First-principles data

SnGe2SeTe2 (010) surface (P3m1), 4.2 Å film; PET-MAD-S 1.6 (machine-learned potential); surface energy γ: 0.2 J/m^2
ordered Zr0.5Hf0.5Si (010) surface (P21/m), 5.6 Å film; PET-OMAD-S (machine-learned potential); surface energy γ: 2.0 J/m^2
TiSc2SiO7 (010) surface (Cm), 4.3 Å film; PW91 (remark: doubtful: it includes the strain energy of another functional's geometry); surface energy γ: 1.4 J/m^2
AlNiReLu (110) surface (F-43m), 8.9 Å film; GGA-PBEsol; surface energy γ: 1.4 J/m^2
ZrRu2 (P63/mmc), (10-10) surface, 4.4 Å film; GGA-PBEsol; surface energy γ: 2.7 J/m^2
RuCo (R-3m), (11-20) surface, 6.5 Å film; SevenNet-0 (machine-learned potential) (remark: not the ground state); surface energy γ: 2.9 J/m^2
In5N4As (Imm2), (100) surface, 3.7 Å film; SevenNet-l3i5 (machine-learned potential); surface energy γ: 0.6 J/m^2
NaCl-type SrO (001) surface, 7.8 Å film; rigid-ion Morse (force field); surface energy γ: 0.6 J/m^2
WSiC2 (11-20) surface (R3m), 9.3 Å film; r²SCAN (remark: doubtful: it includes the strain energy of another functional's geometry); surface energy γ: 2.1 J/m^2
ZrHfCN (11-20) surface (R3m), 4.9 Å film; GGA-PBE (remark: doubtful: it includes the strain energy of another functional's geometry); surface energy γ: 3.3 J/m^2
L11 CuNi (10-10) surface (R-3m), 4.3 Å film; GGA-PBEsol; surface energy γ: 2.3 J/m^2
rutile HfO2 (001) surface (P42/mnm), 4.8 Å film; MACE-MPA-0 (machine-learned potential); surface energy γ: 2.2 J/m^2
Te (100) surface (Cmmm), 6.8 Å film; GGA-PBEsol; surface energy γ: 0.3 J/m^2
Ga2Pt2Y (100) surface (I4/mmm), 4.1 Å film; PET-OMAD-S (machine-learned potential); surface energy γ: 1.3 J/m^2
LuF3 (0001) surface (P-3c1), 3.4 Å film; PET-MAD-S 1.6+D3(BJ) (machine-learned potential); surface energy γ: 0.7 J/m^2
BiSb (R3m), (11-20) surface, 4.5 Å film; PET-OMAD-S (machine-learned potential); surface energy γ: 0.3 J/m^2
PbCsBr3 (010) surface (Pnma), 9.0 Å film; LDA; surface energy γ: 0.3 J/m^2
NiMg (Pm-3m), (110) surface, 8.5 Å film; EAM (force field); surface energy γ: 0.4 J/m^2
ordered Ca0.5Ba0.5S (11-20) surface (R-3m), 4.2 Å film; GGA-PBEsol; surface energy γ: 0.6 J/m^2
epsilon-SnAg3 (100) surface (Pmmn), 9.6 Å film; GGA-PBEsol; surface energy γ: 0.7 J/m^2
NiAl (R-3m), (10-10) surface, 6.3 Å film; MACE-MPA-0 (machine-learned potential); surface energy γ: 1.4 J/m^2
ordered In0.2Ga0.8As (100) surface (Imm2), 8.3 Å film; WC (remark: doubtful: it includes the strain energy of another functional's geometry); surface energy γ: 0.6 J/m^2
ordered Hf0.5Zr0.5O2 (110) surface (I41/a), 7.1 Å film; RPBE (remark: doubtful: it includes the strain energy of another functional's geometry); surface energy γ: 0.7 J/m^2
CuNi2Ir (110) surface (Pmmm), 4.2 Å film; MACE-MPA-0 (machine-learned potential); surface energy γ: 1.7 J/m^2
MoSi2-type Ni2Ta (001) surface, 7.8 Å film; GGA-PBEsol; surface energy γ: 2.8 J/m^2
IrGe (001) surface (Pnma), 9.4 Å film; MACE-MPA-0 (machine-learned potential); surface energy γ: 1.3 J/m^2
alpha-quartz SiO2 (0001) surface, 10.9 Å film; GGA-PBEsol; surface energy γ: 2.4 J/m^2 [lab value: SiO2 (quartz, P3121): mean surface energy 0.78 J/m² (powder)]
Co5Fe (001) surface (P2/m), 18.1 Å film; PET-OMat-S (machine-learned potential); surface energy γ: 2.1 J/m^2
Ti2N2O (010) surface (Cmc21), 12.1 Å film; MACE-MPA-0 (machine-learned potential); surface energy γ: 1.2 J/m^2
GaTlPAs (11-20) surface (R3m), 4.1 Å film; PBE+D3(BJ) (remark: doubtful: it includes the strain energy of another functional's geometry); surface energy γ: 0.6 J/m^2
AlCoFe2 (110) surface (P4/mmm), 7.7 Å film; GGA-PBE (remark: doubtful: it includes the strain energy of another functional's geometry); surface energy γ: 2.1 J/m^2
Nb2TiN3 (010) surface (Cmcm), 15.3 Å film; vdW-DF-C09 (remark: doubtful: it includes the strain energy of another functional's geometry); surface energy γ: 2.8 J/m^2